Simulation summary

[r2SCAN on r2SCAN+rVV10 geometries] hydroxylated α-Al2O3(1-102), with 4.1 terminal OH and 4.1 bridging OH per nm², surface O atom (bonded to 3 Al; 1.4 Å below the surface's top heavy atom; one of 5 alike): Bader effective charge of oxygen in the ground state = -1.65 e, Bader charge of O with the core hole (hole charge included) = -0.92 e
[r2SCAN on r2SCAN+rVV10 geometries] OH-terminated m-HfO2(-111) (terminal OH: 2.3 nm⁻², bridging OH: 2.3 nm⁻²), surface O atom (bonded to 2 H and Hf; donating an H bond to O; 0.2 Å above the adsorbate-free surface's top heavy atom) beside intact adsorbed W(CO)6, coverage 0.76 × 10¹⁴ cm⁻² (remark: a bond of the surface opens): Bader effective charge of oxygen in the ground state = -1.31 e, Bader charge of O with the core hole (hole charge included) = -0.99 e
[r²SCAN] α-quartz SiO2 (P3221), B-for-Si substitution next to a Hf-for-Si substitution (B(Si)–Hf(Si)), charge -1, atom: O with 1 B at 1.46 Å and 1 Hf at 1.89 Å, 1.5 Å from the defect: ground-state partial charge on oxygen from Bader analysis = -1.38 e, Δq_Bader(O) relative to the pristine bulk = 0.24 e
[r2SCAN on r2SCAN+rVV10 geometries] hydroxylated anatase TiO2(001) at a terminal OH coverage of 4.7 nm⁻², surface O atom (bonded to H and Ti, and to Hf of the adsorbate; donating an H bond to O; 0.1 Å below the adsorbate-free surface's top heavy atom) beside the adsorbed product of the step O-H* + HfCl4 → O-HfCl3* + HCl, coverage 0.78 × 10¹⁴ cm⁻² (remark: the real surface's full reconstruction is left out; the product may have lower forms): Bader effective charge of oxygen in the ground state = -1.31 e, Bader charge of O with the core hole (hole charge included) = -0.86 e
[r2SCAN on r2SCAN+rVV10 geometries] bare, unpassivated (110) NiAl, O atom (bonded to C, and to Al of the surface) of intact adsorbed CF3COOH, coverage 1.08 × 10¹⁴ cm⁻²: Bader effective charge of oxygen in the ground state = -1.34 e, Bader charge of O with the core hole (hole charge included) = -0.81 e, gain in QTAIM electron population of the adsorbate due to the core hole (exaggerates the charge transfer) = 0.50
[r2SCAN on r2SCAN+rVV10 geometries] bare, unpassivated (100) MgO, surface O atom (bonded to 5 Mg; 2.1 Å below the adsorbate-free surface's top heavy atom) beside reacted F2 (split into 2 × F (on Mg)), coverage 0.71 × 10¹⁴ cm⁻² (remark: other products may be lower): Bader effective charge of oxygen in the ground state = -1.66 e, Bader charge of O with the core hole (hole charge included) = -0.93 e
[r2SCAN on r2SCAN+rVV10 geometries] clean In2O3(111) (bixbyite, space group Ia-3), O atom (in ClMoO2; bonded to Mo, and to In of the surface; one of 2 alike) of the adsorbed product of the step MoO2Cl2 → MoO2Cl* + Cl*, coverage 0.56 × 10¹⁴ cm⁻² (remark: the product may have lower forms): Bader effective charge of oxygen in the ground state = -0.95 e, Bader charge of O with the core hole (hole charge included) = -0.62 e, gain in QTAIM electron population of the adsorbate due to the core hole (exaggerates the charge transfer) = 0.36
[r2SCAN on r2SCAN+rVV10 geometries] pristine (010) facet of Pnma NiSi (smallest lattice constant b), O atom (in OH; bonded to H, and to Si of the surface; accepting an H bond from O) of reacted H2O2 (split into 2 × OH (on Si)), coverage 0.89 × 10¹⁴ cm⁻² (remark: the thin slab distorts; the surface is metastable, as it has a lower form; other products may be lower): Bader effective charge of oxygen in the ground state = -1.44 e, Bader charge of O with the core hole (hole charge included) = -0.98 e, gain in QTAIM electron population of the adsorbate due to the core hole (exaggerates the charge transfer) = 0.32